Task: estimate the PBEsol result for the (110) face of tetragonal tantalum monoarsenide (I4_1md) (t_film = 3.6 Å).
Answer: computed band-gap energy 0.00 eV

Q: What does vdW-DF-cx give for AgIn (P-6m2)?
A: The computed band-gap energy is 0.00 eV.

Q: What does PBE give for monoclinic iridium(IV) selenide (C2/m)?
A: The N(E) within ~0.4 eV of E_F is 0.290 states/eV per atom.

Q: What does r2SCAN give for potassium incorporated on the sodium sublattice (KNa) in cubic Na-Th compound NaTh3 (Pm-3m) (1-in-8 replacement) (remark: doubtful)?
A: The ΔE_sub is 1.29 eV.

Q: What does PBE give for rock-salt zinc monoxide (remark: doubtful: it includes the strain energy of another functional's geometry)?
A: The formation energy from the elements is -1.26 eV/atom.
Experiment gives ZnO (P63mc) a formation enthalpy of -348.28 kJ/mol, or -1.8048 eV/atom (298.15 K).

Task: estimate the PBE result for HfZrGe2O8 (I-4m2).
Answer: m_e* 0.49 m_0

Task: estimate the PBEsol result for orthorhombic zirconium titanium silicide ZrTiSi2 (Pmn2_1).
Answer: mean atomic volume 15.9 Å³/atom

Q: What does r2SCAN give for a freestanding sheet of Sn3GeTeS3Se4?
A: The ionisation energy is 6.05 eV.

Task: estimate the PBEsol result for the (100) surface of Cs5Sr2Sb3 (I4/mmm) (8.8 Å film).
Answer: work function Φ 2.14 eV

Task: estimate the LDA result for a (001) thin film of strontium copper oxide Sr2CuO4 (approximately 12 Å thick, indexed in the ordered unit cell, with Ca on the outermost Sr sites).
Answer: largest single-site spin moment (m_max) 0.015 μ_B

Task: estimate the LDA result for orthorhombic Sc2ZrAs2Se2 (Pmmm).
Answer: N(E) within ~0.4 eV of E_F 0.360 states/eV per atom

Q: What does HSEsol give for a neutral Ti-on-W antisite in TiWN2 (Pmm2) (32-atom cell) (remark: doubtful: the moment doesn't fit the electron count, so bands are partly filled on this k-mesh)?
A: The total magnetization of the cell is 0.749 μ_B and the largest single-site spin moment (m_max) is 0.224 μ_B.

Q: What does LDA give for I substituting for Se (site 1 of 2) in LiGaSe2 (Pna21) (1 in 16) (remark: doubtful: it includes the strain energy of another functional's geometry)?
A: The ΔE_sub is 1.23 eV.

Task: estimate the PBEsol result for the (010) face of monoclinic Co-Fe compound CoFe (P2_1/m) (t_film = 12.0 Å).
Answer: work function Φ 4.68 eV

Q: What does AM05 give for rhombohedral Ag2TaSbO6 (R-3)?
A: The formation energy from the elements is -1.40 eV/atom.

Task: estimate the revPBE result for the (10-10) face of wurtzite aluminium arsenide (t_film = 17.4 Å) (remark: doubtful: it includes the strain energy of another functional's geometry).
Answer: surface energy γ 0.59 J/m^2

Task: estimate the r2SCAN result for silicon incorporated on the gallium sublattice (SiGa) in tetragonal Y-Ti-Ga compound YTi2Ga4 (I4/mmm) (1-in-16 replacement).
Answer: ΔE_sub -0.06 eV

Task: estimate the PBEsol result for the (001) face of orthorhombic Ta-W compound TaW2 (Fmmm) (t_film = 13.5 Å).
Answer: mean nearest-neighbour distance 2.710 Å, distance between the top and bottom atomic planes of the slab 11.16 Å and shortest interatomic distance 2.696 Å

Q: What does PBEsol give for the (001) face of fcc platinum (t_film = 21.8 Å)?
A: The N(E) within ~0.2 eV of E_F is 1.939 states/eV per atom.

Task: estimate the r2SCAN result for trigonal strontium copper arsenide SrCu2As2 (P-3m1).
Answer: N(E) within ~0.4 eV of E_F 0.621 states/eV per atom

Task: estimate the LDA result for the (001) face of alpha-tungsten silicide (t_film = 11.7 Å).
Answer: work function Φ 4.64 eV
When WSi2 (I4/mmm) is measured, the work function is 4.62 eV.

Task: estimate the PET-OMat-S (machine-learned potential) result for Ge3C (P3m1).
Answer: C44 47.39 GPa

Q: What does LDA give for monoclinic CdZn5TeS2Se3 (Cm)?
A: The formation energy from the elements is -0.63 eV/atom.

Task: estimate the PBE result for a (100) thin film of Pt-Ni compound Pt2Ni3 (slab thickness ca. 8 Å, Miller indices {211} referred to the underlying cubic lattice).
Answer: net magnetization 0.62 μB per atom

Task: estimate the PW91 result for the (010) face of orthorhombic PtPdGeSi (Pmc2_1) (t_film = 6.1 Å) (remark: doubtful: it includes the strain energy of another functional's geometry).
Answer: surface energy γ 1.42 J/m^2

Task: estimate the PBEsol result for the (001) surface of MoFe2B4 (Immm) (12.5 Å film).
Answer: N(E) within ~0.2 eV of E_F 0.509 states/eV per atom, electron spin polarization in an energy window around E_F -47.68 % and largest single-site spin moment (m_max) 1.632 μ_B

Task: estimate the PBE result for the (110) surface of CoNi2Cu3 (Pmmm) (4.1 Å film).
Answer: N(E) within ~0.2 eV of E_F 0.936 states/eV per atom, electron spin polarization in an energy window around E_F -62.87 % and largest single-site spin moment (m_max) 1.922 μ_B

Q: What does HSE06@PBE give for a freestanding sheet of SnGeS4?
A: The ionisation energy is 7.02 eV.

Q: What does PBE give for the (11-20) surface of MnVN2 (R-3m) (7.2 Å film)?
A: The N(E) within ~0.2 eV of E_F is 0.691 states/eV per atom and the electron spin polarization in an energy window around E_F is 2.11 %.

Task: estimate the LDA result for monoclinic NbWS2Se2 (Cm).
Answer: N(E) within ~0.2 eV of E_F 0.498 states/eV per atom

Q: What does PET-OMat-S (machine-learned potential) give for the (11-20) face of hexagonal Ca2Y2CAs2 (P-6m2) (t_film = 6.2 Å)?
A: The surface energy γ is 0.76 J/m^2.

Q: What does AM05 give for a neutral missing aluminum atom (VAl) in 211 MAX phase Ti2AlC (cell size N_atoms = 32)?
A: The N(E) within ~0.4 eV of E_F is 0.520 states/eV per atom.